DFT results

* amorphous SiO2 with 4.1 OH per nm², reaction O-H* + O-HfCl3* → (O)2HfCl2* + HCl (later ligand exchange; following O-H* + HfCl4 → O-HfCl3* + HCl; the grafted Hf is bonded to one O and one OH of the surface), 1.45 nm² cell: r2SCAN+rVV10 (remark: one patch of a glass that a learned potential made) zero-point correction to the activation barrier -0.13 eV, zero-point correction to the reaction energy (to the separated products) -0.17 eV
* Si(100)-(2×1), with one Cl on each dimer atom, etch step Cl2(g) → Cl (held as an anion, near the surface but with no covalent bond to it) + Cl (on the site's own Si and its neighbour Si), with the surface's Si-Si (the named bond) parted (the first reaction of Cl2 near the Si-Si dimer bond of (*Si)2(*SiCl)SiCl), 1.18 nm² cell: r2SCAN+rVV10 zero-point correction to the activation barrier (from the adsorbed state) -0.01 eV, zero-point correction to the transition-state energy (relative to the separated reactants) 0.00 eV, zero-point correction to the adsorption energy before reaction 0.01 eV, zero-point correction to the reaction energy (from the separated reactants to the product) 0.03 eV
* otherwise H-covered Si(111), reaction Cl* + H* → HCl(g) (recombinative desorption) at two neighbouring top atoms (Ge-Cl and Ge-H), 1.15 nm² cell: r2SCAN+rVV10 (remark: the saddle may be that of another motion) zero-point correction to the activation barrier -0.04 eV
* Ge(111), with one H on each top Ge atom, etch step (*Ge)3GeH + HF(g) → (*Ge)3GeF + H2(g) (HF replacing H), 1.25 nm² cell: r2SCAN+rVV10 zero-point correction to the activation barrier (from the adsorbed state) -0.09 eV, zero-point correction to the transition-state energy (relative to the separated reactants) -0.05 eV, zero-point correction to the adsorption energy before reaction 0.04 eV, zero-point correction to the reaction energy (from the separated reactants to the separated products) -0.12 eV
* monoclinic HfO₂(1̄11) after chlorination, carrying 2.3 terminal Cl/nm² and 6.9 bridging Cl/nm², etch step *HfCl3 + *O + HF(g) + H2O(g) → *HfCl3-F + *O-H + H2O(g) (HF splitting its H-F bond over HfCl3 and O, with H2O as the proton's relay), A = 1.31 nm² per surface cell: r2SCAN+rVV10 (remark: includes the strain of a crowded layer; the saddle covers only a later part of the step) zero-point correction to the activation barrier (from the start of the path) -0.04 eV, zero-point correction to the transition-state energy (relative to the separated reactants) 0.12 eV
* β-Si3N4(0001) with 6.0 F and 6.0 NH per nm², etch step (*N)SiF3 + CHF3(g) → *N(CHF2) + SiF4(g) (CHF3 breaking the last Si-N back bond; once the site has reacted with 2 HF), 1.50 nm² cell: r2SCAN+rVV10 zero-point correction to the activation barrier (from the adsorbed state) -0.05 eV, zero-point correction to the transition-state energy (relative to the separated reactants) -0.03 eV, zero-point correction to the adsorption energy before reaction 0.02 eV, zero-point correction to the reaction energy (from the separated reactants to the separated products) 0.00 eV
* 4H-SiC(0001) passivated with hydrogen except at the sites involved, reaction CH3* + H* → CH2* + H2(g) (elimination from an adsorbed fragment; the group's H leaves with the other site's H, and its C atom bonds to that site) at two neighbouring top atoms (Si-CH3 and Si-H), lateral cell size 0.98 nm²: r2SCAN+rVV10 zero-point correction to the activation barrier -0.17 eV, zero-point correction to the reaction energy (to the separated products) -0.25 eV
* otherwise hydrogen-covered (0001) face of GaN subjected to −1.5% strain parallel to the surface, reaction NH2* + H* → NH3(g) (recombinative desorption) at two neighbouring top atoms (Ga-NH2 and Ga-H), H coverage of 3/4 monolayer, surface supercell of 1.02 nm²: r2SCAN+rVV10 (remark: the surface rearranged as it relaxed) zero-point correction to the activation barrier -0.09 eV, zero-point correction to the reaction energy (to the separated products) -0.04 eV